Computed values

Crystal & System & Theory & Remark & Hill bulk modulus [GPa] & Hill shear modulus [GPa] \\
\hline
magnesium-doped Hf$_{0.25}$Zr$_{0.75}$O$_2$ in the polar Pca2_1 phase, Mg on 3.12% of cation sites with compensating V_O on 1.56% of O sites & fully relaxed, single Zr$_{24}$Hf$_7$MgO$_{63}$ SQS & DFT (r2SCAN) & not checked against measurements & 201 & 102 \\
polar orthorhombic (Pca21) HfO2 with Sc on 9.38% of the cation sites and V on 9.38% of the cation sites & stress-free, one quasi-random Hf26Sc3V3O64 cell & DFT (r2SCAN) & not checked against measurements; uncertain, as one strain is very soft & 176 & 79 \\
ZrO$_2$:Sc,H (P21/c monoclinic) with 6.25% cation-site Sc and 3.12% anion-site H & fully relaxed, single Zr$_{30}$Sc$_2$O$_{62}$H$_2$ SQS & r2SCAN+rVV10 & not checked against measurements & 187 & 90 \\
HfO$_2$ with the monoclinic P21/c structure and dual cation substitution by Sc (6.25%) and Mo (3.12%) & fully relaxed, single Hf$_{29}$Sc$_2$MoO$_{64}$ SQS & r2SCAN+rVV10 & not checked against measurements & 183 & 101 \\
charge-compensated Y/Gd co-doped polar orthorhombic ZrO$_2$ (Pca2_1) with Y on 3.12% and Gd on 3.12% of cation sites and vacancies on 1.56% of O sites & fully relaxed, single Zr$_{30}$YGdO$_{63}$ SQS & DFT-LDA & not checked against measurements & 218 & 100 \\
tetragonal P42/nmc HfO$_2$ with Mg and W substituting 6.25% and 6.25% of the cations, respectively & fully relaxed, single Hf$_{28}$Mg$_2$W$_2$O$_{64}$ SQS & r2SCAN+rVV10 & not checked against measurements; the tetragonal cell is distorted, and is tetragonal only on average & 167 & 50 \\
lithium-doped Hf$_{0.5}$Zr$_{0.5}$O$_2$ in the polar Pca2_1 phase, Li on 6.25% of cation sites with compensating V_O on 4.69% of O sites & fully relaxed, single Hf$_{15}$Zr$_{15}$Li$_2$O$_{61}$ SQS & r2SCAN+rVV10 & not checked against measurements; the polar phase is strongly distorted & 181 & 82 \\
monoclinic (P21/c) Hf0.5Zr0.5O2 with Ho on 18.8% of the cation sites and compensating vacancies on 4.69% of the O sites & stress-free, one quasi-random Hf13Zr13Ho6O61 cell & r2SCAN+rVV10 & not checked against measurements & 180 & 86 \\
polar Pca2₁ phase of Hf$_{0.5}$Zr$_{0.5}$O$_2$ with 6.25 cat.% Sr and 6.25 cat.% W & fully relaxed, single Hf$_{14}$Zr$_{14}$Sr$_2$W$_2$O$_{64}$ SQS & DFT (r2SCAN) & not checked against measurements & 174 & 94 \\
polar Pca2₁ phase of HfO$_2$ with 9.38 cat.% La and 9.38 cat.% V & fully relaxed, single Hf$_{26}$La$_3$V$_3$O$_{64}$ SQS & DFT (PBEsol) & not checked against measurements; the polar phase is strongly distorted & 112 & 59 \\
polar orthorhombic (Pca21) HfO2 with Sc on 6.25% of the cation sites and H on 3.12% of the anion sites & stress-free, one quasi-random Hf30Sc2O62H2 cell & DFT-LDA & not checked against measurements & 232 & 115 \\
Y,H-codoped t-HfO$_2$ (P42/nmc) with 3.12% Y on the cation sublattice and 1.56% H on the anion sublattice & fully relaxed, single Hf$_{31}$YO$_{63}$H SQS & r2SCAN+rVV10 & not checked against measurements & 202 & 61 \\
monoclinic (P21/c) Hf0.5Zr0.5O2 with La on 6.25% of the cation sites and Cl on 3.12% of the anion sites & stress-free, one quasi-random Hf15Zr15La2O62Cl2 cell & r2SCAN+rVV10 & not checked against measurements & 168 & 91 \\
polar orthorhombic (Pca21) HfO2 with Y on 6.25% of the cation sites and W on 3.12% of the cation sites & stress-free, one quasi-random Hf29Y2WO64 cell & DFT (r2SCAN) & not checked against measurements & 208 & 111 \\
terbium-doped Hf$_{0.5}$Zr$_{0.5}$O$_2$ in the polar Pca2_1 phase, Tb on 6.25% of cation sites with compensating V_O on 1.56% of O sites & fully relaxed, single Hf$_{15}$Zr$_{15}$Tb$_2$O$_{63}$ SQS & DFT-LDA & not checked against measurements & 223 & 105 \\
charge-compensated Gd/Ti co-doped polar orthorhombic Hf$_{0.5}$Zr$_{0.5}$O$_2$ (Pca2_1) with Gd on 6.25% and Ti on 3.12% of cation sites and vacancies on 1.56% of O sites & fully relaxed, single Zr$_{15}$Hf$_{14}$Gd$_2$TiO$_{63}$ SQS & r2SCAN+rVV10 & not checked against measurements; uncertain, as one strain is very soft & 213 & 102 \\
polar orthorhombic (Pca21) Hf0.5Zr0.5O2 with Al on 3.12% of the cation sites and H on 1.56% of the anion sites & stress-free, one quasi-random Zr16Hf15AlO63H cell & DFT (PBEsol) & not checked against measurements & 208 & 105 \\
monoclinic (P21/c) HfO2 with Al on 3.12% of the cation sites and H on 1.56% of the anion sites & stress-free, one quasi-random Hf31AlO63H cell & r2SCAN+rVV10 & not checked against measurements & 195 & 99 \\
polar orthorhombic (Pca21) ZrO2 with Mg on 3.12% of the cation sites, compensating vacancies on 1.56% of the O sites and uncompensated vacancies on 3.12% of the O sites & stress-free, one quasi-random Zr31MgO61 cell & DFT (PBEsol) & not checked against measurements & 193 & 90 \\
Sr:ZrO$_2$, tetragonal P42/nmc, 3.12% cation-site substitution with 1.56% compensating and 3.12% additional uncompensated O-site vacancies & fully relaxed, single Zr$_{31}$SrO$_{61}$ SQS & r2SCAN+rVV10 & not checked against measurements & 161 & 55 \\
polar orthorhombic ZrO$_2$ (space group Pca2_1) with 3.12% of the cations replaced by V and 1.56% of the anions replaced by N & fully relaxed, single Zr$_{31}$VO$_{63}$N SQS & DFT (r2SCAN) & not checked against measurements & 193 & 100 \\
monoclinic (P21/c) ZrO2 with Ho on 12.5% of the cation sites and compensating vacancies on 3.12% of the O sites & stress-free, one quasi-random Zr28Ho4O62 cell & r2SCAN+rVV10 & not checked against measurements & 180 & 85 \\
polar Pca2₁ phase of HfO$_2$ with 6.25 cat.% Al and 3.12 cat.% Mo & fully relaxed, single Hf$_{29}$Al$_2$MoO$_{64}$ SQS & DFT (PBEsol) & not checked against measurements; uncertain, as one strain is very soft & 191 & 101 \\
polar Pca2₁ phase of HfO$_2$ with 6.25 cat.% Sr and 12.5 cat.% Ta & fully relaxed, single Hf$_{26}$Ta$_4$Sr$_2$O$_{64}$ SQS & DFT (PBEsol) & not checked against measurements & 203 & 99 \\